Calculated properties

## LaAlGeO₅ (C2/c, monoclinic), neutral oxygen vacancy (next to 1 Ge), 48-atom simulation cell
LDA results
theoretical largest gap near EF: 3.287 eV
theoretical HOMO-LUMO energy gap ΔEHL: 3.287 eV

## CaV₂O₅ (Pmmn, orthorhombic)
HSE06 results
remark: not the ground state; doubtful
theoretical largest gap near EF: 3.124 eV